thallium manganese tin telluride (Tl$_{2}$MnSnTe$_{4}$) (space group I$\bar{4}$2m), (100) surface, 4.2 Å film; PBEsol (remark: not the ground state); magnetic moment 0.6 μB per atom
Ba$_{5}$Zn$_{4}$Cd$_{2}$ intermetallic (space group Amm2); PET-OMat-S (machine-learned potential); bulk modulus 18 GPa
Pd$_{5}$Ni intermetallic (space group C2/m); r2SCAN; magnetic moment 0.5 μB per atom
calcium cadmium antimonide (Ca$_{2}$CdSb$_{2}$) (space group Pnma), (100) surface, 10.7 Å film; r2SCAN; electron affinity 2.2 eV
TaNbW6 (space group Imm2), (010) surface, 11.2 Å film; HSE06 (remark: doubtful: it includes the strain energy of another functional's geometry); surface energy 3.5 J/m²
Ti$_{3}$Ir$_{2}$NiInAl$_{2}$ (space group Amm2), neutral vacant Al site, 27-atom cell; r2SCAN; density of states within about 0.4 eV of the Fermi level 0.491 states/eV per atom
W$_{3}$MoSe$_{4}$Te$_{4}$ (space group P$\bar{6}$m2), neutral Mo-on-W antisite defect (next to 3 Se and 3 Te), 48-atom cell; LAK; calculated widest gap near the Fermi level 0.626 eV; calculated gap between filled and empty levels 0.626 eV
silver thallium oxide (AgTlO$_{2}$) (space group R$\bar{3}$m), (11$\bar{2}$0) surface, 12.0 Å film; HSE06; electron affinity 5.1 eV
ZrSc$_{7}$Pt$_{4}$Zn$_{2}$ intermetallic (space group C2/m), close pair; r2SCAN+rVV10 (remark: doubtful: it includes the strain energy of another functional's geometry); interaction energy of the pair (negative for attraction) 0.019 eV
La$_{4}$AgGa intermetallic (space group P4/mcc), La-site Hf, 1 in 16; vdW-DF3-opt2; density of states within about 0.4 eV of the Fermi level 1.274 states/eV per atom
CrSCl (space group Pmmn), two-dimensional crystal, 2 layers; HLE17; calculated band gap 0.2 eV
Mg$_{2}$Ag$_{3}$In intermetallic (space group P$\bar{3}$m1), (10$\bar{1}$0) surface, 4.1 Å film; r2SCAN; density of states within about 0.2 eV of the Fermi level 0.357 states/eV per atom
(110)-oriented D03 V$_{3}$Al surface, 8.5 Å film; PET-OMAD-S (machine-learned potential); surface energy 2.2 J/m²
RuZn4 (space group I4/m), Cd substituting for Zn, 1 in 20; r2SCAN; substitution energy 0.7 eV
calcium cobalt manganese germanide (CaCoMnGe$_{2}$) (space group I$\bar{4}$m2); PET-OMat-S (machine-learned potential); lowest optical phonon at the zone centre (negative if imaginary) 107.5 cm⁻¹
titanium niobium molybdenum carbide (Ti$_{6}$NbMoC$_{4}$) (space group R3m), neutral vacant C site (next to 1 Mo, 1 Nb and 4 Ti), 24-atom cell, from the pure elements; r2SCAN; formation energy 2.7 eV
La$_{2}$PdZnAs$_{2}$O$_{2}$ (space group P$\bar{4}$m2), As-site S, 1 in 8; optB88-vdW; density of states within about 0.4 eV of the Fermi level 0.314 states/eV per atom
barium zirconium oxide (BaZrO$_{3}$) (space group I4/mcm), Zr-site Bi, 1 in 8; PBEsol (remark: doubtful); calculated widest gap near the Fermi level 1.355 eV; vs experimental value: undoped BaZrO3 (cubic perovskite, Pm-3m): band gap = 5.3 eV
TaWMo$_{2}$ intermetallic (space group Imm2), (010) surface, 9.0 Å film; vdW-DF-cx (remark: doubtful: it includes the strain energy of another functional's geometry); surface energy 3.5 J/m²
magnesium rhodium aluminum silicide (Mg$_{3}$RhAl$_{3}$Si$_{2}$) (space group P$\bar{6}$2m), (10$\bar{1}$0) surface, 11.6 Å film; PBEsol; surface energy 1.1 J/m²
Ga$_{5}$AlP$_{3}$As$_{3}$ (space group P3m1), neutral vacant As site (site 1 of 3), 36-atom cell; DSH; calculated gap between filled and empty levels 0.000 eV; largest spin moment on one atom 0.125 μB
ScAgCuIn intermetallic (space group F$\bar{4}$3m), Cu-site Pt, 1 in 8; optB88-vdW; density of states within about 0.4 eV of the Fermi level 0.417 states/eV per atom
calcium copper zinc germanide (Ca$_{2}$Cu$_{4}$ZnGe$_{3}$) (space group P$\bar{4}$m2), Zn-site Ga, 1 in 4; r2SCAN+D3(BJ); substitution energy -0.3 eV
(100)-oriented Hg$_{2}$ZnSTe$_{2}$ surface (space group I$\bar{4}$m2), 4.3 Å film; PBEsol; calculated band gap 1.0 eV